Computed values

When Ga₄SnSb₂Se (No. 121) is calculated with derived from AMSET without the carriers' screening of phonons (r2SCAN's bands fitted to HSE06's, with spin-orbit coupling), and from the phonons' Boltzmann equation (r2SCAN+rVV10), the peak figure of merit with holes at 300 K for the calculated lattice is 0.0449.

When chalcopyrite magnesium germanium arsenide is calculated with derived from AMSET without the carriers' screening of phonons (r2SCAN's bands fitted to HSE06's, with spin-orbit coupling), and from the phonons' Boltzmann equation (r2SCAN+rVV10), the peak figure of merit with holes at 300 K for the calculated lattice is 0.0188.

When In₂GeS (No. 122) is calculated with derived from AMSET without the carriers' screening of phonons (r2SCAN's bands fitted to HSE06's, with spin-orbit coupling), and from the phonons' Boltzmann equation (r2SCAN+rVV10), the peak figure of merit with holes at 300 K for the calculated lattice is 0.095.